First-principles data

With PBEsol on r²SCAN geometries, we obtain for Sn impurity in Hf in No. 194 (remark: the same calculation in r2SCAN missed its lab check on differences between solutes) a Q_vac (equilibrium, from the most stable site) of 3.17 eV.

Calculations on K impurity in W in No. 229 with PBEsol on r²SCAN geometries (remark: the same calculation in r2SCAN missed its lab check on differences between solutes) yield a Q_vac (equilibrium, from the most stable site) of 4.63 eV.

Calculations on K impurity in Al in No. 225 with PBEsol on r²SCAN geometries (remark: the same calculation in r2SCAN missed its lab check on differences between solutes) yield a Q_vac (equilibrium, from the most stable site) of 0.82 eV.

Calculations on Pd impurity in Re in No. 194 with DFT (r2SCAN) (remark: this method missed its lab check on differences between solutes) yield a Q_vac (equilibrium, from the most stable site) of 5.04 eV.

Calculations on dissolved Ir in Nb in Im-3m with PBEsol on r²SCAN geometries (remark: the same calculation in r2SCAN missed its lab check on differences between solutes) yield a Q_vac (equilibrium, from the most stable site) of 4.57 eV.

With DFT (r2SCAN), we obtain for dissolved Be in Cu in Fm-3m (remark: this method missed its lab check on differences between solutes) a Q_vac (equilibrium, from the most stable site) of 1.79 eV.

With PBEsol on r²SCAN geometries, we obtain for dissolved Ti in Ag in Fm-3m (remark: the same calculation in r2SCAN missed its lab check on differences between solutes) a Q_vac (equilibrium, from the most stable site) of 1.99 eV.

With DFT (r2SCAN), we obtain for Sc impurity in Mo in No. 229 (remark: this method missed its lab check on differences between solutes) a Q_vac (equilibrium, from the most stable site) of 4.42 eV.

With RPBE on r²SCAN geometries, we obtain for Hf impurity in Zr in No. 194 (remark: the same calculation in r2SCAN missed its lab check on differences between solutes) a Q_vac (equilibrium, from the most stable site) of 2.89 eV.

Calculations on Na impurity in Ti in No. 194 with RPBE on r²SCAN geometries (remark: the same calculation in r2SCAN missed its lab check on differences between solutes; this route is in doubt) yield a Q_vac (equilibrium, from the most stable site) of 2.45 eV.